Computed values

quartz (SiO$_{2}$) (P3$_{2}$21), Se-for-O substitution (SeO), charge +1, spin 1/2, about C1 symmetry, nucleus: O with 2 Si at 1.60 to 1.63 Å, 2.96 Å from the atom with the most spin | PBEsol on HSE06 geometries | isotropic ¹⁷O hyperfine coupling a -4.45 MHz | axial ¹⁷O hyperfine coupling b (A∥ = a + 2b) -5.40 MHz | quadrupole coupling eQVzz/h of ¹⁷O -4.68 MHz | net spin on the atom (in its Voronoi cell) 0.034 electrons
antipolar orthorhombic (Pbca) HfO2 with Si on 6.25% of the cation sites and uncompensated vacancies on 1.56% of the O sites, stress-free, one quasi-random Hf30Si2O63 cell | HSE06 on r²SCAN+rVV10 geometries (remark: not checked against measurements) | computed band gap (counting any defect levels) 3.32 eV
the reaction Rh(C2H4)2(acac)* → Rh(C2H4)2* + acac* on Rh(211), acac: acetylacetonate | r²SCAN+rVV10//rev-vdW-DF2 (remark: the same calculation in rev-vdW-DF2 missed its lab check; the slab's lower magnetic state isn't used) | activation barrier from the adsorbed reactant 0.53 eV | energy of the transition state relative to the gas-phase reactant -2.85 eV
*CH$_{2}$CHCHCH$_{2}$O + *O → *CH$_{2}$CHCCH$_{2}$O + *OH on Ru(10-11) | rev-vdW-DF2 (remark: not checked against measurements) | reaction energy (each species adsorbed separately) 0.12 eV
initially unpassivated InP(110) with chlorine adsorbed to an areal density of 1.4 atoms/nm², 1.47 nm² cell | r²SCAN+rVV10 | mean Bader charge (added Cl bonded to 1 P) -0.58 e | mean Cl-P bond length (added Cl bonded to 1 P) 2.079 Å
free pair of neutral argon and chromium atoms, lowest electronic state found, relative to the separate atoms | scalar-relativistic PBE0 (remark: not checked against measurements) | interaction energy (1.1 Å apart) 51.56 eV | interaction energy (1.2 Å apart) 35.13 eV | interaction energy (1.3 Å apart) 24.13 eV | interaction energy (1.4 Å apart) 16.59 eV | interaction energy (1.5 Å apart) 11.41 eV | interaction energy (1.6 Å apart) 7.885 eV
dissociative attachment process e + C$_{2}$H$_{5}$I → H + CH$_{3}$CHI⁻ in the gas phase, parent molecule: iodoethane | CCSD(T)//ωB97X-D3(BJ) (remark: not checked against measurements) | thermochemical threshold energy at 0 K 3.24 eV
ZnO, Be-for-Zn substitution (BeZn), neutral, 1e20 defects/cm³, averaged over directions | PBEsol (partly with r²SCAN force constants) + T-matrix and Boltzmann transport (remark: the same calculation in r2SCAN missed its lab check) | lattice thermal conductivity at 300 K (with only the defect's mass change) 41.1 W/(m K) | lattice thermal conductivity at 300 K (with only the defect's force-constant change) 40.3 W/(m K)
a free-standing (011) film of 8 cation layers cut from polar orthorhombic (Pca21) Hf0.5Zr0.5O2, polar axis c, Hf and Zr in alternate planes, 1×2 cell, with 3 × (F⁻ added on the positive face and O replaced by F on the negative face) per 75 Å² cell | PBEsol on r²SCAN+rVV10 geometries (remark: not checked against measurements) | energy of the crystal that it was cut from relative to the bulk monoclinic (P21/c) phase 55.2 meV per cation | vacuum level at the polarization's positive face minus that at its negative face -0.03 eV
MoO(C$_{6}$H$_{6}$)* on Mo(111) | rev-vdW-DF2 | net Bader charge on the adsorbate -1.30 e | work function change on adsorption (one adsorbate per 1.2 nm²) -0.24 eV | highest harmonic wavenumber of the adsorbate 3099 cm-1
the reaction Al(CH3)2(Cp)* → Al(CH3)2* + (Cp)* on Al-terminated θ-CuAl2(001) | optB88-vdW//rev-vdW-DF2 (remark: this method puts whole depositions too far uphill) | reaction energy (each species adsorbed separately) -0.25 eV
amorphous HfO2 with 6.7 OH per nm², reaction HexSH → C6H13S* + H* (by S-H scission; HexSH = hexanethiol), 1.19 nm² cell, gas at 10 Pa | transition-state theory on HSE06-D3(BJ)//r²SCAN+rVV10 (remark: r2SCAN+rVV10 missed its lab check on sticking probabilities; one patch of a glass that a learned potential made; other bonds change too; with estimated vibrations) | log10 of the rate constant of the reaction from the adsorbed state in s⁻¹ (250 °C) 9.2
N on O's site in amorphous In-Ga-Zn oxide (In:Ga:Zn = 1:2:1), at an O site originally bonded to Zn at 1.99 Å, In at 2.16 Å, Ga at 2.18 Å, In at 2.23 Å | r2SCAN meta-GGA (remark: a learned potential made the glass; not checked against measurements, and a related check on crystals missed; a single hole may be bound too weakly; one site in one model; the holes would rather be in the valence band) | effective correlation energy U 1.60 eV
amorphous hydrogenated silicon carbonitride (a-SiCN:H) containing 39 at.% hydrogen (Si$_{36}$N$_{22}$C$_{28}$H$_{54}$ model), reaction Si-C + HF → Si-F + H-C of one molecule with one Si-C bond, at one 1.89 Å bond picked as typical, with the attacked Si bonded to 3 N and 1 C, and the leaving C to 2 H and 2 Si at angles of 107°, 110° and 115° to the bond | r²SCAN+rVV10 (remark: this method missed its lab check on reaction energies; the glass is a bond-switching model) | free energy of reaction (each gas at 1 bar, 25 °C) 0.01 eV | free energy of reaction (each gas at 1 bar, 400 °C) 0.59 eV | free energy of reaction (each gas at 1 bar, 900 °C) 1.36 eV
gas-phase dissociative electron attachment e⁻ + Rh(iPr-amd) → Rh⁻ + iPr-amd, iPr-amd: N,N'-diisopropylacetamidinato | r²SCAN-D4//ωB97X-D3(BJ) (remark: not checked against measurements; a ground state's spin is unsure; an atom's spin-orbit lowering may be too small) | thermochemical threshold energy at 0 K 1.97 eV
bare GaN(10-10) surface, reaction NH3(g) → NH2* + H* (dissociative adsorption; NH2 goes to the Ga atom and H to the N atom) at two top atoms that surface each other across a trough (bare Ga and bare N), 1.32 nm² cell | HSE06-D3(BJ)//r²SCAN+rVV10 (remark: not checked against measurements) | adsorption energy before reaction (negative if bound) -1.64 eV | reaction energy (from the separated reactants to the product) -1.71 eV
β-Ga$_{2}$O$_{3}$ (C2/m), Rh-for-Ga substitution (RhGa), charge 0, on the Ga site with 6 O at 1.94 to 2.07 Å, atom: O with 3 Ga at 1.87 to 2.08 Å and 1 Rh at 2.02 Å, 2.0 Å from the defect | r²SCAN ΔSCF (remark: such values missed their lab check) | core-level O 1s binding-energy shift (relative to the same site in the perfect crystal) 0.13 eV | core-level O 1s binding-energy shift (relative to the mean over O's sites in the perfect crystal) 0.23 eV | initial-state part of the O 1s shift (relative to the same site in the perfect crystal) 0.33 eV | final-state (screening) part of the O 1s shift (relative to the same site in the perfect crystal) -0.20 eV
gaseous GaCl(PH3), name: chloro(phosphine)gallium | ωB97M-V//ωB97X-D3(BJ) (remark: not checked against measurements) | vertical ionization energy 9.15 eV | adiabatic ionization energy 8.37 eV | vertical electron affinity 0.01 eV | adiabatic electron affinity 0.16 eV | anion vertical detachment energy 0.30 eV
argutite (GeO$_{2}$), Mg interstitial migration, path: the lowest for long-range travel along one line, charge +2 | r2SCAN meta-GGA (remark: not checked against measurements) | migration barrier at a hydrostatic volume change of -1.5% 0.435 eV | migration barrier at a hydrostatic volume change of +1.5% 0.373 eV | migration barrier at -2% biaxial strain in the (001) plane 0.493 eV | migration barrier at +2% biaxial strain in the (001) plane 0.323 eV | migration barrier at -1% strain under uniaxial stress along [100] in the most favourable orientation 0.499 eV | migration barrier at +1% strain under uniaxial stress along [100] in the most favourable orientation 0.474 eV
rock-salt SnP, r2SCAN structure | DFT (PBEsol) | ballistic conductance per area (across the (001) plane) 0.743 ×10¹⁵ S/m² | ballistic conductance per area (across the (110) plane) 0.847 ×10¹⁵ S/m² | ballistic conductance per area (across the (111) plane) 0.891 ×10¹⁵ S/m²
the gas-phase dissociative electron attachment e⁻ + ZnH(OSiMe3) → Zn(OSiMe3) + H⁻ | ωB97M-V//ωB97X-D3(BJ) (remark: not checked against measurements) | thermochemical threshold energy at 0 K 2.77 eV
clean (110) surface of NiAl, MoCl5 adsorbed on a full inhibitor layer of aniline (bound by aniline → C6H6N* + ½ H2; 4.3 per nm²), 0.92 nm² cell | optB88-vdW//r²SCAN+rVV10 (remark: not checked against measurements; the adsorbed precursor is ionized, so this holds only at about one per cell) | molecular adsorption energy (negative if bound) -0.91 eV
Si-terminated bare CoSi$_{2}$(111) surface (outermost trilayer Si-Co-Si), O atom (bonded to H and C; donating an H bond to O) of intact adsorbed acetylacetone (enol), coverage 0.91 per nm² | r²SCAN ΔSCF on r²SCAN+rVV10 geometries (remark: its lab check passed, but had no case like this) | core-level O 1s binding energy (from the Fermi level, calibrated to one measured line) 532.91 eV
nitrogen substituting for oxygen in amorphous indium zinc oxide with In:Zn = 1:2, at an O site originally bonded to Zn at 1.96 Å, In at 2.22 Å, In at 2.23 Å, In at 2.26 Å | HSE06 hybrid DFT (remark: a learned potential made the glass; not checked against measurements, and a related check on crystals missed; a single hole may be bound too weakly; one site in one model) | transition level below conduction band (+1/0) 0.86 eV | transition level below conduction band (0/-1) 0.89 eV | transition level above valence band (+1/0) 1.13 eV | transition level above valence band (0/-1) 1.10 eV
Ce-doped Pbcn HfO$_{2}$ (3.12 cat.% Ce), stress-free, one quasi-random Hf31CeO64 cell | r2SCAN meta-GGA (remark: not checked against measurements) | energy relative to the polar Pca21 phase 21.7 meV per formula unit
the gas-phase reaction InMe2(OiPr) → InMe2(OH) + propene | ωB97M(2)//PBE0-D3(BJ) (remark: not checked against measurements) | activation enthalpy at 298 K (one step) 253.0 kJ/mol
monoclinic HfO$_{2}$ in P21/c symmetry with an Zr fraction of 50% on the cation sites, dopants occupying neighbouring cation planes in turn, the planes normal to c of the polar phase, stress-free, Hf16Zr16O64 cell | HSE06 hybrid DFT | computed band gap (counting any defect levels) 5.42 eV
bare TiN (100) substrate, O atom (bonded to C, and to Ti of the surface) of intact adsorbed tBuCOOH, coverage 0.86 per nm² | r²SCAN on r²SCAN+rVV10 geometries (remark: at best metastable, as a reacted form is lower) | Bader charge of O (ground state) -1.24 e
unsupported (100) nanosheet comprising 8 cationic layers of t-ZrO$_{2}$ (P42/nmc), indexed on a 3.6 × 3.6 × 5.2 Å cell, with 1 H2O taken up on each face per 37 Å² cell | PBEsol on r²SCAN+rVV10 geometries (remark: not checked against measurements; it may have no barrier to the lower form; sensitive to the arrangement of H; only metastable) | magnitude of the difference between its faces' vacuum levels 0.01 eV
B-substituted wurtzite GaN (16.7% cation-site substitution), (0001) film at 0% biaxial strain, one quasi-random Ga40B8N48 cell, single domain | r2SCAN meta-GGA (remark: the same calculation in r2SCAN+rVV10 missed its lab check; functionals disagree widely) | piezoelectric constant d33,f of a clamped film (along its normal) 0.07 pm/V
0.50 ML O/W(110) in the (2×1) phase (3-fold hollow sites), reaction H2 → H* + H*, 1.13 nm² cell | r²SCAN+rVV10 (remark: the saddle may be that of another motion) | H-H distance at the transition state (a bond that the reaction breaks) 0.76 Å | lower bound on the transition state's imaginary frequency 272 cm-1 | zero-point correction to the transition-state energy (relative to the separated reactants) 0.06 eV
hydrogen interstitial near the heterointerface of an amorphous Hf$_{0.5}$Zr$_{0.5}$O$_{2}$ film on amorphous SiO$_{2}$, 4.5 Å into the amorphous Hf0.5Zr0.5O2 from interface 1, bonded to 1 O at charge +2, bonded to 1 Hf + 1 Zr at charge -2 | HSE06 hybrid DFT (remark: one site in one model; shallow levels aren't counted; its depth differs with its charge) | stable charge with the Fermi level at the VBM of amorphous Hf0.5Zr0.5O2 2 e | stable charge with the Fermi level at the CBM of amorphous Hf0.5Zr0.5O2 -2 e